According to rev-vdW-DF2, SnPb5C4Ge2 (space group P1, No. 1) (remark: doubtful: it includes the strain energy of another functional's geometry) has an enthalpy of mixing ΔH_mix from the Imm2 end members Pb3C2Ge and Sn3C2Ge of 1.098 meV atom⁻¹.
According to optB88-vdW, CsScSe2 (space group C2/c) has a hole eff. mass (directional harmonic avg.) of 1.389 m₀.
According to DFT (r2SCAN), Ta4Rh3Au5 (space group Cm) has an electronic DOS in a window of about ±0.4 eV centered on the Fermi energy of 0.636 states/eV per atom, a highest zone-center phonon frequency of the computed cell of 196.1 1/cm and an enthalpy of mixing ΔH_mix from the Cmcm end members TaRh2 and TaAu2 of 21.73 meV atom⁻¹.
According to hybrid DFT (HSE06), D022 MoNi3 has a formation energy per atom of 0.1 eV per atom.
According to hybrid DFT (HSE06), Cd3MgSTe3 (space group P3m1) has a computed Eg (direct) of 1.391 eV.
At the MACE-MPA-0 (machine-learned potential) level, Na2MgSnSe4 (space group I-4, No. 82) (external pressure of 0.5 GPa) shows an average volume per atom of 30 Å³ per atom.
According to HSE12, Lu2BiAsO8 (space group C2) (+1.2% biaxial strain in the (001) plane) (remark: doubtful: the cells may differ in a second way, such as a distortion that only some of them made, so their differences needn't come from the stated change) has a computed Eg (direct) of 3.579 eV.
At the PBEsol+D3(BJ) level, KAuP2 (space group Cm, No. 8) shows an average volume per atom of 24 Å³ per atom.
According to BEEF-vdW, Sn2GeSiO8 (space group C2/m) has an electron effective mass m* of 0.21 m₀.
At the BEEF-vdW level, TaMo2 (space group P4/mmm, No. 123) shows an electronic DOS in a window of about ±0.4 eV centered on the Fermi energy of 0.575 states/eV per atom.
At the rMS-RPBEl level, tetragonal SrHfO3 ((001) in-plane biaxial strain of +2%) shows a strain energy Es of 9.500 meV atom⁻¹ and an average of the two in-plane principal stresses (tension taken as positive) of 5.573 GPa.
According to DFT (LDA), Co4SnGe7 (space group P-43m) has an average volume per atom of 15 Å³ per atom.